Calculated properties

crystal & symmetry & functional & remark & spin polarisation of the current along its most favourable direction [%] & max. AM spin splitting [eV] & mean altermagnetic spin-splitting energy ⟨ΔE⟩ [eV] \\
\hline
GdCuO$_{2}$ & R$\bar{3}$m, no. 166 & r²SCAN+U & not an altermagnet & 0.00 & 0.00 & 0.000 \\